Calculated properties

Ru(10-10) with 1.1 Cl per nm² on its terrace, etch step *RuOCl + *Cl → RuOCl2(g) (the Ru is an adatom, and takes Cl from the terrace), 0.92 nm² cell by r2SCAN+rVV10 (remark: r2SCAN+rVV10's magnetism here may be an artefact; the open-shell product is less sure) → ΔE_ZPE for the reaction to the separated products -0.04 eV
Ta(110) surface, no adsorbates or surface termination groups, reaction Si2H6 → SiH3* + SiH3* (dissociative adsorption), 1.23 nm² simulation cell by r2SCAN+rVV10 (remark: other bonds change too) → zero-point correction to ΔE_rxn, from the separated reactants to the product -0.05 eV
amorphous SiCN:H with a hydrogen content of 21 at.% (simulation cell Si46N32C26H28), reaction Si-C + HCl → Si-Cl + H-C of one molecule with one Si-C bond, representative Si–C bond (1.92 Å) at an Si with 1 H, 1 N and 2 C neighbours, the leaving C having 4 Si neighbours at 97°, 111° and 119° to it by r2SCAN+rVV10 (remark: the glass is a bond-switching model; this glass's gap and easiest reactions may be those of defects; the molecule splits at another bond first) → zero-point vibrational energy correction to the reaction energy (isolated molecule and bare glass as reactants) 0.16 eV
clean (0001)-oriented β-Si3N4 surface, etch step PF3(g) → F (on 1 Si) + PF2 (on 1 N and 1 Si) (PF3 breaking its P-F bond), lateral cell size: 1.50 nm² by r2SCAN+rVV10 (remark: the surface is metastable, as it has a lower form) → zero-point vibrational energy (ZPVE) contribution to the reaction energy from isolated reactants to product 0.10 eV
La2O3 (0001) (hexagonal, hydroxylated, 10.0 OH/nm²), reaction O-H* + InMe3 → O-InMe2* + CH4 (first ligand exchange), 1.20 nm² simulation cell by r2SCAN+rVV10 (remark: other bonds change too) → ΔE_ZPE of the overall reaction, from separated reactants to separated products 0.02 eV
bare Cu2O(111), ligand transfer O* + SOCl2 → O-SOCl* + Cl*, which hands Cl to a top Cu atom (originally bonded to 1 O), 1.24 nm² cell by r2SCAN+rVV10 (remark: includes a rearrangement of the surface) → change in zero-point energy from the separated reactants to the product 0.02 eV